Computed values

GGA-PBEsol predicts that intermetallic Ca4Mg (space group I4/m, no. 87) has a density of electronic states g(E) within roughly 0.2 eV on either side of the Fermi level of 1.205 states/eV per atom, a modulus of rigidity (Hill average) of 7.52 GPa, a Hill-averaged Young's modulus of 20.10 GPa, a stiffness matrix element C11 of 31.29 GPa, a stiffness matrix element C12 of 12.87 GPa and a stiffness matrix element C13 of 16.30 GPa. HSEsol gives a (11-20) slab of intermetallic PdAgSn2 (about 10 Å thick) a density of electronic states g(E) within roughly 0.2 eV on either side of the Fermi level of 0.349 states/eV per atom. GGA-PBEsol gives Ti6NO (space group P-31c) a density of electronic states g(E) within roughly 0.4 eV on either side of the Fermi level of 0.740 states/eV per atom, a modulus of rigidity (Hill average) of 94.12 GPa, a Hill-averaged Young's modulus of 236.7 GPa, a stiffness matrix element C11 of 282.7 GPa, a stiffness matrix element C12 of 98.73 GPa and a stiffness matrix element C13 of 92.38 GPa. r²SCAN predicts that Heusler ScPd2Al (space group Fm-3m) has a length of lattice vector a of 6.343 Å. optB88-vdW+U predicts that RbCrSe2 (rubidium chromium selenide) (space group R3m, no. 160) has a maximum site-projected spin moment of 3.355 Bohr magnetons. PET-OMat-S (machine-learned potential) gives a Pt-on-Ag substitution in intermetallic PdAg3 (space group P63/mmc, no. 194) (1 in 18) a ΔE_sub of 0.16 eV. LDA predicts that a neutral La monovacancy in LaAgCuGe2 (lanthanum silver copper germanide) (space group I-4m2, no. 119) (25-atom cell) has a density of electronic states g(E) within roughly 0.4 eV on either side of the Fermi level of 0.329 states/eV per atom. MS-B86bl gives an intermetallic Cu3Sn(311) slab (space group Pm-3m, no. 221) (10.3 Å film) a WF of 4.31 eV. r2SCAN+D3(BJ) gives a (11-20) film of MgHgI2 (about 8 Å thick (on the ordered crystal's own axes)) an IP of 5.43 eV. r2SCAN+D3(BJ) gives an isolated sheet of Nb2Sn3S10 (niobium tin sulfide) (space group C2/m, no. 12) (1 layer) an E_vac − E_CBM of 5.68 eV. vdW-DF3-opt2 gives an Ir-on-Ta substitution in CGaTa2 MAX phase (space group P63/mmc, no. 194) (1 in 16) (remark: doubtful: it includes the strain energy of another functional's geometry) a ΔE_sub of 2.22 eV. HSE predicts that a S-on-C substitution in Cr23C6 (chromium carbide) (space group Fm-3m, no. 225) (1 in 6) has a density of electronic states g(E) within roughly 0.4 eV on either side of the Fermi level of 0.521 states/eV per atom. r²SCAN gives Y3BiTe2 (yttrium bismuth telluride) (space group C2/m, no. 12) a Debye characteristic temperature from elastic data of 230.2 K. HSE predicts that an isolated sheet of ordered GeSe0.25S0.25Te0.5 (remark: doubtful: it includes the strain energy of another functional's geometry) has an E_mix (reference: Ge2SeTe and Ge2STe sheets of the same type) of -0.069 meV per atom. GGA-PBEsol gives a Pb-on-Sn substitution in intermetallic NiCuSn2 (space group P-3m1, no. 164) (1 in 18) a density of electronic states g(E) within roughly 0.4 eV on either side of the Fermi level of 0.411 states/eV per atom. r²SCAN predicts that an O2S2SnSr2(010) slab (space group C2/m, no. 12) (7.6 Å film) has an E_surf of 0.79 J m-2. r²SCAN gives a Mn-on-B substitution in BMg3N3 (space group P4/mmm, no. 123) (1 in 8) a total spin magnetic moment of the cell of 0.000 Bohr magnetons. SevenNet-0+D3(BJ) (machine-learned potential) predicts that Li substituting for In in delafossite AgInO2 (space group R-3m) (1 in 7) has a ΔE_sub of 1.79 eV. vdW-DF3-opt1 predicts that the (100) face of TaMo2Si6 (tantalum molybdenum silicide) (space group C2/m, no. 12) (11.8 Å film) has a WF of 4.99 eV. GGA-PBEsol predicts that an As-on-S substitution in Rb3S2Se2Ta (space group Fmm2, no. 42) (12.5% As) has a total spin magnetic moment of the cell of 1 Bohr magnetons and a maximum site-projected spin moment of 0.332 Bohr magnetons. r²SCAN predicts that a neutral Mn monovacancy (site 1 of 3) in Mn4CrO8 (manganese chromium oxide) (space group C2/m, no. 12) (26-atom cell) (remark: not the ground state) has a density of electronic states g(E) within roughly 0.4 eV on either side of the Fermi level of 0.106 states/eV per atom, a spin polarisation near the Fermi level of 97.73 %, a total spin magnetic moment of the cell of 29 Bohr magnetons and a maximum site-projected spin moment of 4.129 Bohr magnetons. HSE gives an ordered MgS0.5Te0.5(11-20) slab (space group R3m, no. 160) (6.4 Å film) an E_surf of 0.39 J m-2. r²SCAN gives Ag3Au3In4Pd3Sn2 (space group R3, no. 146) a density of electronic states g(E) within roughly 0.4 eV on either side of the Fermi level of 0.309 states/eV per atom. GLLB-SC predicts that ordered Mg0.5Zn0.5S (space group Pmn21, no. 31) has a calculated band gap Eg of 4.62 eV.